Computed values

ZrCoGe (Pnma) by GGA-PBEsol -> formation energy -0.79 eV per atom
titanium carbide Ti3C (Immm, no. 71) by HSE06 hybrid DFT (remark: doubtful: it includes the strain energy of another functional's geometry) -> formation energy -0.53 eV per atom
nickel gallium phosphide Ni2GaP (P2_1/c, no. 14) by r2SCAN+rVV10 -> formation energy -0.49 eV per atom
Pt2GeBi (Pbcm, no. 57) by OFR2 (remark: doubtful: it includes the strain energy of another functional's geometry) -> formation energy -0.34 eV per atom